Calculated properties

[ωB97M-V/SMD//B3LYP-D4 with no outer waters] aqueous [B(C2H4NO2)(C2H5NO2)(OH)2], tetrahedral, singlet, ligand bound by 1 amine N and 1 carboxyl O, protonated at amine N; ligand, in any protonation state: glycinate: B IAO atomic charge = 0.88 e, IAO-derived net charge of bound C₂H₅NO₂ = 0.41 e, IAO-derived net charge of bound C₂H₄NO₂ = -0.49 e, mean IAO charge of the hydroxo ligands = -0.40 e, IAO charge on the most positive H = 0.402 e